Simulation summary

WSCl4 in I4 was studied in HSE, where its calculated least direct gap equals 3.04 eV.
Within r²SCAN, tetragonal intermetallic ZrPt₃ in I4/mmm, No. 139 is found to have a density of 17.14 g/cm³, a cohesive energy of 6.73 eV/atom and a states at Fermi level of 0.388 per eV per atom.
Within isotropic Eliashberg theory in r2SCAN, rhombohedral Ti₅AlC₃H in R3m, No. 160 is found to have a superconducting temperature by isotropic Eliashberg theory in r2SCAN of 0.1 K.
Within HSE, orthorhombic Ca₂HgP₂ (calcium mercury phosphide) in Pmmn, No. 59 is found to have a volume of 23.7 Å³ per atom.
Within r2SCAN+rVV10, rhombohedral HfNF in R3̄m, No. 166 is found to have a density of 10.26 g/cm³, an energy above competing phases of 38 meV/atom and a cohesive energy of 6.98 eV/atom.
rhombohedral Rb₂K₂BeAs₂ (rubidium potassium beryllium arsenide) in R3̄m, No. 166 was studied in an independent-particle absorption spectrum (r2SCAN, shifted to HSE06's gap), where its electronic permittivity by independent particles equals 4.72, its spread of the onset of absorption between polarisations equals 0.09 eV and its calculated height of the onset of absorption above the band gap equals 0.85 eV.
Measurements on CdAl2Se4 (I-4) find a density of 4.5 g/cm³ (tetragonal, chalcopyrite type). thiogallate-type CdAl₂Se₄ was studied in rev-vdW-DF2, where its density equals 4.44 g/cm³ and its energy above competing phases equals -37 meV/atom.
Experimentally, TeO2 (phase not stated) has a refractive index of 2.26 (single crystal, at 630 nm, anomalous Bragg diffraction geometry). Experimentally, TeO2 (tellurite, Pbca) has a size of the birefringence of 0.35 (single crystal, at 671 nm). Within HSE06, on the structure from r2SCAN, of the electrons alone, at long wavelengths, γ-TeO₂ is found to have a birefringence in HSE06 of 0.106 and a refractive index in HSE06 of 2.081.
trigonal RbZnVO₄ (rubidium zinc vanadium oxide) in P31c, No. 159 was studied in r2SCAN, static, by perturbation theory, where its powder's static d equals 3.92 pm/V and its static d for like polarisations in the best direction equals 6.02 pm/V.
Within HSE, trigonal Li₂CdSe₂ (lithium cadmium selenide) in P3m1, No. 156 is found to have a calculated least direct gap of 2.08 eV.
rhombohedral AgSbP₂Se₆ in R3̄, No. 148 was studied in r²SCAN, where its net magnetic moment equals 0.00 μB per atom.
tetragonal Ce₃BC₃ in P4/mmm, No. 123 was studied in r²SCAN, where its density equals 6.99 g/cm³, its energy above competing phases equals 17 meV/atom, its cohesive energy equals 6.29 eV/atom and its states at Fermi level equals 0.64 per eV per atom.
Within r²SCAN, monoclinic Cs₃K₂ThP₃ (cesium potassium thorium phosphide) in C2/m, No. 12 is found to have a calculated least direct gap of 1.51 eV.
orthorhombic TaNbSe₂Cl₂ in Pmn2₁, No. 31 was studied in optB86b-vdW, where its density equals 6.65 g/cm³.
Within r2SCAN+rVV10, CaI3(SCN) in P21/m is found to have a density of 3.49 g/cm³, an energy above competing phases of 204 meV/atom and a cohesive energy of 3.76 eV/atom.
Within r2SCAN+rVV10, triclinic LiGeI₃ in P1, No. 1 is found to have a volume of 32.7 Å³ per atom.